formula	symmetry	case	functional	remark	result
CoSi2	Fm-3m	slip by 1/2[1-10] on (110), between atomic planes 1.88 Å apart	PBEsol on r2SCAN geometries	not checked against measurements	unstable stacking fault energy (also relaxed sideways) 1183 mJ/m²
PdGe	Pnma	slip by [001] on (010), between atomic planes 1.78 Å apart, axes b < a < c	PBEsol on r2SCAN geometries	not checked against measurements	unstable stacking fault energy (relaxed only along the normal) 1284 mJ/m²